Computed values

Calculations on the reaction N-H* + Ge2H6 → N-GeH2(GeH3)* + H2 on NH2/OH/NH-terminated amorphous Si2N2O (1.7, 3.4 and 3.4 groups/nm², respectively) (A = 1.18 nm² per cell) with ωB97M-V//r2SCAN+rVV10 (remark: not checked against measurements; its edge-sharing tetrahedra may be unusually reactive; one patch of a glass that a learned potential made; the slab has a lower form) yield an adsorbed-product state energy with respect to the isolated reactants of -0.05 eV and a net reaction energy with reactants and products at infinite separation of -0.05 eV. Calculations on the reaction [C2H3O2]* + Hf(NMe2)4 → NMe2* + [C2H3O2]Hf(NMe2)3* (Hf(NMe2)4 = tetrakis(dimethylamido)hafnium) at a full inhibitor layer of acetic acid (bound by AcOH + OH* → C2H3O2* + H2O; 4.5 per nm²), less one molecule per cell, on hydroxylated monoclinic ZrO2(-111), with 4.5 bridging OH per nm² (1.33 nm² cell) with r2SCAN+rVV10 (remark: not checked against measurements; in the adsorbed product the ligand only bridges to the surface) yield an adsorbed-product state energy with respect to the isolated reactants of -0.65 eV. Calculations on Ca on Al's site in alpha-Al2O3 in R-3c (in its lowest form at each charge) with r²SCAN (remark: not checked against measurements) yield a relaxation volume (charge state +1, electron reservoir at the VBM) of 13.0 Å³ and a relaxation volume (charge state +1, electron reservoir at the CBM) of 21.0 Å³. Calculations on Se-site F in free-standing GaSe single layer with rev-vdW-DF2 (remark: a lower bound, as the guest's own compounds aren't counted; not checked against measurements) yield a ΔEf, neutral charge state, Ga-rich, F supplied by F2 gas of -2.10 eV and a ΔEf, neutral charge state, Se-rich, F supplied by F2 gas of -1.04 eV. Calculations on the decomposition of chemisorbed or physisorbed CH3NH to surface-bound CH2NH and H on Si/Ti-terminated Ti5Si3(0001) with RPBE//rev-vdW-DF2 (remark: its magnetic state may differ from rev-vdW-DF2's; the program warned about an electronic state) yield a barrier height from the adsorbed reactant to the transition state of 0.88 eV. Calculations on SiCl3N(CH3)2 adsorbed on δ-Ni2Si(100) (b < a < c setting) with Ni termination with rev-vdW-DF2 yield a ΔZPE of adsorption of 0.04 eV, an adsorbate net charge from Bader charge analysis of 0.03 e, an adsorption-induced work function change at a coverage of one adsorbate per 1.05 nm² of -0.91 eV and a highest harmonic vibrational frequency of the adsorbate of 3038 cm-1. Calculations on the reaction ScCl3* + Al* → ScCl2* + AlCl* on Al/Sc-terminated Al3Sc(111) precovered with 16.4 Al per nm² (in-plane cell area 1.16 nm²) with harmonic transition-state theory on RPBE//rev-vdW-DF2 (remark: the surface itself rearranges; the layer rearranges into a lower form than its reference; an adsorbed state may be short-lived; may be too fast, as any rise to the separated fragments isn't counted) yield a log₁₀(k1/s⁻¹), forward step, per site with θ = 1 for each adsorbed reactant, T = 200 °C of 4.3, a log₁₀(k1/s⁻¹), forward step, per site with θ = 1 for each adsorbed reactant, T = 300 °C of 5.9 and a log₁₀(k1/s⁻¹), forward step, per site with θ = 1 for each adsorbed reactant, T = 400 °C of 7.0. With B2GP-PLYP-D3(BJ)//ωB97X-D3(BJ), we obtain for the gas-phase dissociative electron attachment e⁻ + RuCp(dmpd) → Ru(dmpd)⁻ + Cp (dmpd: 2,4-dimethylpentadienyl) (remark: not checked against measurements) a thermochemical threshold at 0 K of 5.12 eV.